Calculated properties

* V_N defect in the interface region of a-Al2O3 on a-Si3N4, 0.3 Å into the amorphous Si3N4 from interface 1, total charge +2, reaction: H in the N vacancy → the vacancy + H on a nearby anion: HSE06 + transition-state theory with a kT/h prefactor (remark: one path at one site in one model; not checked against measurements) log10 of the zero-point-corrected forward rate per second (at 125 °C) -1.0, log10 of the zero-point-corrected forward rate per second (at 400 °C) 4.9, log10 of the zero-point-corrected reverse rate per second (at 125 °C) -21.1, log10 of the zero-point-corrected reverse rate per second (at 400 °C) -6.9
* diamond cubic Si (Fd-3m, cubic), substitutional chromium dopant (Cr_{Si}), charge 0, spin 1, about Td symmetry, nucleus: Cr with 4 Si at 2.44 to 2.45 Å, part of the defect and with the most spin: hybrid DFT (HSE06) (remark: transition-metal guests' couplings missed their lab check; may be spin-contaminated; the orbital term is left out, and may be large) principal ⁵³Cr hyperfine value (smallest in size) 10.2 MHz, principal ⁵³Cr hyperfine value (middle in size) 10.2 MHz, principal ⁵³Cr hyperfine value (largest in size) 10.2 MHz, core-polarization part of the isotropic ⁵³Cr hyperfine coupling 95.1 MHz
* a-Ta2O5 with an OH site density of 4.7 sites/nm², HfCl4 adsorbed on a full inhibitor layer of ethanol (bound by EtOH + OH* → C2H5O* + H2O; 4.7 per nm²), less one molecule per cell,, in-plane cell area 1.27 nm²: transition-state theory on optB88-vdW//r²SCAN+rVV10 (remark: not checked against measurements; one patch of a glass that a learned potential made; the slab has a lower form; with estimated vibrations) Arrhenius activation energy of molecular desorption (250 °C) 1.28 eV, log10 of the rate constant of molecular desorption in s⁻¹ (150 °C) 2.2, log10 of the rate constant of molecular desorption in s⁻¹ (250 °C) 5.2, log10 of the rate constant of molecular desorption in s⁻¹ (350 °C) 7.1
* beta-Si3N4, vacancy–carbon complex (V_{N}–C_{Si}), charge -2, spin 1/2, on the N site with 3 Si at a mean 1.74 Å, about C1 symmetry, nucleus: Si with 4 N at 1.73 to 1.76 Å, 2.9 Å from the atom with the most spin: hybrid DFT (HSE06) net spin on the atom (in its Voronoi cell) 0.016 electrons, net s spin on the atom (in its PAW sphere) 0.002 electrons, net p spin on the atom (in its PAW sphere) 0.005 electrons, net d spin on the atom (in its PAW sphere) 0.003 electrons
* model SiOCH: methylated a-SiO2, 2.8 Si-CH3 nm⁻², 1.4 OH nm⁻², H2O adsorbed on a full inhibitor layer of (dimethylamino)trimethylsilane (bound by SiMe3(NMe2) + H* → SiC3H9* + C2H7N; 0.7 per nm²), in-plane cell area 1.45 nm², pressure of the gas 10 Pa: transition-state theory on r²SCAN+rVV10 (remark: this method missed its lab check on layers' densities and losses; one patch of a glass that a learned potential made; the slab may have a lower form) log10 of the equilibrium fractional coverage by the intact molecule, ignoring reactions (250 °C) -7.4
* gas-phase ion-pair formation e⁻ + RhMeCl2 → RhCl2⁻ + CH3⁺ + e⁻: ωB97M-V//ωB97X-D3(BJ) (remark: not checked against measurements; a ground state's spin is unsure) thermochemical threshold energy at 0 K 8.21 eV
* gas-phase electron-impact dissociative ionization e + YCl3(C2H4) → YCl2(C2H4)⁺ + Cl + 2e: r²SCAN-D4//ωB97X-D3(BJ) (remark: not checked against measurements) thermochemical threshold energy at 0 K 11.36 eV
* interstitial H at the coincidence interface of C54 TiSi2(001) with bcc Ta(110), solute areal density 1/(1.18 nm²), lattice-matched with 6:15 surface cells at a relative rotation of 10.7°, Ta lattice strained 1.6% and 0.2%, lattice parameters ordered a < b < c: DFT (PBEsol) (remark: not checked against measurements; an idealized interface, with no sites tried inside the Ta) segregation energy from an interstitial site in bulk TiSi2 (negative if bound) (most stable site) -0.86 eV
* asymmetric 52.2° grain boundary (3 -4 0)/(2 -11 10) (Σ75) in fcc Cu: DFT (r2SCAN) (remark: may depend on the cell's size) radius of the largest interstitial hole, to the nearest nucleus 2.00 Å
* orthorhombic Y3Ge4 (Cmcm, orthorhombic), r2SCAN-relaxed structure, a < b < c: DFT (PBEsol) mean Fermi velocity 5.10 ×10⁵ m/s
* a-InGaZnO (In:Ga:Zn = 3:2:1), In atom (bonded to 6 O and 1 H; to 6 O without the defect; 2.00 Å from the defect) at interstitial H (charge -1; as H on metal; nearest metals In at 1.7 Å, In at 2.0 Å, Ga at 2.6 Å, Ga at 2.7 Å and Ga at 3.5 Å): HSE06 on r²SCAN geometries (remark: such values missed their lab check, which had only other elements; a learned potential made the glass; usually not the lowest form at this charge) quadrupole coupling C_Q of ¹¹⁵In 173 MHz
* epsilon-Ti2N (P42/mnm): rev-vdW-DF2 (remark: not checked against measurements) harmonic enthalpy of formation at 298 K (from solid Ti and N2 gas at 1 bar) -1.429 eV/atom
* second intermediate in the aqueous cleavage of the Si-O bond of Si(C3H7)(OH)2-OSiH3 (a cluster model of a low-k film or a silane's monolayer) by HF with H3O⁺, 3 further explicit waters, etchant at 1 mol/L, its parts already together, associative path; at this point: adduct: B3LYP-D4/C-PCM Si-O distance (bond to the leaving group) 2.064 Å, Si-F distance (new bond) 1.687 Å, angle between the new bond and the bond to the leaving group 172 degrees
* 0.5 point of the 1/3[1-100] slip path on (0001) in random hcp Ru0.833W0.167, neglecting segregation: RPBE on r²SCAN geometries (remark: not checked against measurements) generalized stacking fault energy 740 mJ/m²
* anion dissociation (OsH4⁻ → OsH3 + H⁻, gas phase): ωB97M-V//ωB97X-D3(BJ) (remark: not checked against measurements) dissociation energy at 0 K 3.33 eV
* adsorbed Al(CH2CHCH2) on Al/Ni-terminated NiAl(110): r²SCAN+rVV10//rev-vdW-DF2 (remark: the same calculation in rev-vdW-DF2 missed its lab check) formation energy (against Al(s), CH4(g) and H2(g)) 2.55 eV
* gas-phase ion-pair formation e⁻ + ZnEt(NH2) → ZnEt⁺ + NH2⁻ + e⁻: B2GP-PLYP-D3(BJ)//ωB97X-D3(BJ) (remark: not checked against measurements) thermochemical threshold energy at 0 K 9.82 eV
* low-density a-InGaZnO4 (ρ = 4.75 g/cm³), In atom (bonded to 5 O at 2.04 to 2.29 Å), quenched sample no. 7, free of defects: LAK on r²SCAN geometries (remark: such values missed their lab check, which had only other elements; a learned potential made the glass; the sign means little, as η is near 1) quadrupole coupling C_Q of ¹¹⁵In 161 MHz
* gaseous TiOCl⁻, triplet, anion of: chlorooxotitanium: ωB97X-D3(BJ) Hirshfeld charge on the Ti atom -0.02 e, Hirshfeld charge on the O atom -0.56 e, Hirshfeld charge on the Cl atom -0.42 e, Hirshfeld spin population on the Ti atom 1.99, Hirshfeld spin population on the O atom -0.03, Hirshfeld spin population on the Cl atom 0.04
* tetragonal Hf2Si (I4/mcm, tetragonal): DFT (r2SCAN) (remark: not checked against measurements) share of the projected density of states at the Fermi level (Hf s orbitals) 3 %, share of the projected density of states at the Fermi level (Hf p orbitals) 4 %, share of the projected density of states at the Fermi level (Hf d orbitals) 83 %, share of the projected density of states at the Fermi level (Si s orbitals) 1 %, share of the projected density of states at the Fermi level (Si p orbitals) 7 %, share of the projected density of states at the Fermi level (Si d orbitals) 1 %
* asymmetric 27.8° grain boundary (2 -8 7)/(-10 4 1) (Σ13) in L12 Al3Lu: DFT (r2SCAN) (remark: not checked against measurements; a lower structure may exist) grain boundary energy 1.03 J/m²
* the reaction CoCp(CO)2(g) + 2 SiH2I2(g) → CoSi2(s) + 5/2 C2H2(g) + 2 CO(g) + 4 HI(g): r²SCAN+rVV10//rev-vdW-DF2 (remark: this method missed its lab check, putting depositions too far uphill) electronic reaction energy 8.38 eV, reaction free energy with each gas at 1 bar (200 °C) 4.19 eV, reaction free energy with each gas at 1 bar (300 °C) 3.42 eV, reaction free energy with each gas at 1 bar (400 °C) 2.65 eV
* Cl substituting for Cu at the (112)[1-10] symmetric tilt grain boundary in θ-CuAl2, 1.21 solute atoms per nm²: RPBE (remark: not checked against measurements; may include another fault beside the boundary; a lower structure may exist) segregation energy from the same sort of site in bulk CuAl2 (negative if bound) (most stable site) -1.62 eV
* CNH2 adsorbed on the Mo(111) surface: rev-vdW-DF2 net Bader charge on the adsorbate -0.94 e, work function change on adsorption (one adsorbate per 1.2 nm²) -0.40 eV, highest harmonic wavenumber of the adsorbate 3393 cm-1